Calculated properties

Formula  Symmetry  System  Functional  DOS near E_F (about ±0.2 eV) [states/eV per atom]  Spin polarisation of the electronic states near the Fermi level [%]  VRH shear modulus G [GPa]  Young's modulus (Voigt–Reuss–Hill average) [GPa]  Elastic tensor component C11 [GPa]  Elastic tensor component C12 [GPa]
VMnPd6  P4/mmm, No. 123  at 10 GPa  GGA-PBEsol  0.634  36.76  99.88  264.4  326.5  214.5